Crystal & Symmetry & System & Method & Remark & Result & observed \\
\hline
Nb₂SSeTe₂ & P3m1, trigonal & - & DFT-LDA & - & N(E) within ~0.2 eV of E_F 1.067 states/eV per atom & - \\
ZrTa₅C₆ & P2/m, monoclinic & -3% biaxial strain in the (001) plane, other dimensions held & DFT (PBEsol) & - & N(E) within ~0.4 eV of E_F 0.299 states/eV per atom; elastic strain energy 52.41 meV per atom; mean in-plane normal stress in the tension-positive convention -26.69 GPa & - \\
anatase HfO2 & I41/amd & - & DFT (PBE) & doubtful: it includes the strain energy of another functional's geometry & E_f -3.45 eV per atom & HfO2 (hafnia): formation enthalpy -1113 kJ/mol (298.15 K) \\
Ag₇MnAs₄ & P-42m, tetragonal & - & DFT (PBEsol) & - & N(E) within ~0.4 eV of E_F 0.336 states/eV per atom; spin polarisation near the Fermi level 20.87 %; largest local spin magnetic moment μ_spin 3.087 μB & - \\
HfNbO₄ & P-4m2, tetragonal & +1% biaxial strain in the (001) plane & DFT (PBE) & - & atomic volume 11.2 Å3/atom & - \\
CuSbOSe & R3m, rhombohedral & at 8 GPa & PBE0 & - & calculated energy gap 1.57 eV & - \\
Na₃VF₇ & P4/mbm, tetragonal & - & PBE+U & - & largest local spin magnetic moment μ_spin 0.980 μB & - \\
BiSbS3 & R3m & - & PET-OMat-S+D3(BJ) (machine-learned potential) & without LO-TO splitting & highest-frequency Γ mode without LO–TO splitting 277 cm^-1 & - \\
ScNbN₂O & Cmmm, orthorhombic & +2% uniaxial strain along [010] & DFT (PBE) & - & lowest ω_opt(Γ) (< 0 if imaginary) 85.45 cm^-1; one-third of the trace of the high-frequency dielectric tensor 6.407; orientationally averaged refractive index in the long-wavelength limit 2.531 & - \\
bcc W & - & -4.5% biaxial strain in the (001) plane, other dimensions held & DFT (r2SCAN) & - & N(E) within ~0.2 eV of E_F 0.412 states/eV per atom; average band velocity magnitude at E_F 9.530 10⁵ m/s; elastic strain energy 173.8 meV per atom; mean in-plane normal stress in the tension-positive convention -44.23 GPa & - \\
Ru₃Nb₂N₅ & R-3m, rhombohedral & on the lattice of Ti3Nb2N5 & DFT (PBE) & doubtful & N(E) within ~0.2 eV of E_F 0.523 states/eV per atom; largest local spin magnetic moment μ_spin 1.237 μB & - \\
KLiHI & P4mm & +1.5% biaxial strain in the (100) plane & PBE+D3(BJ) & - & elastic strain energy 1.813 meV per atom; mean in-plane normal stress in the tension-positive convention 0.706 GPa & - \\